First-principles data

We ran r²SCAN on Ta$_{5}$Mo in P$\bar{3}$m1 and found that its DOS within ~0.2 eV of E$_{F}$ is 1.087 states/eV per atom.

When Rh2InSn in P4/mmm is calculated with GGA-PBEsol, the average volume per atom is 16.5 Å³/atom.

When Ti2W3 in R-3m is calculated with HSE, the wavenumber of the lowest-lying optical phonon at the Brillouin zone centre (negative if imaginary) is 153.2 cm^-1.

We ran GGA-PBEsol on SrBa in Pm-3m and found that its λ$_{ep}$ is 0.187 and its electronic mean free path ℓ at 300 K is 14.06 nm.

When chalcopyrite BeSnP$_{2}$ is calculated with SCAN+rVV10, the average volume per atom is 19.7 Å³/atom.

We ran GGA-PBEsol on Ba$_{2}$AgAu$_{4}$As$_{3}$ in P$\bar{4}$m2 (at the lattice parameters of Ba$_{2}$AgAu$_{4}$Sb$_{3}$) and found that its wavenumber of the lowest-lying optical phonon at the Brillouin zone centre (negative if imaginary) is -26.36 cm^-1.

When TaAl$_{2}$ in Cmmm is calculated with BLYP, the average volume per atom is 16.9 Å³/atom.

We ran HSE12s on Pt$_{3}$IrSi$_{2}$ in P$\bar{4}$m2 and found that its average volume per atom is 14.9 Å³/atom.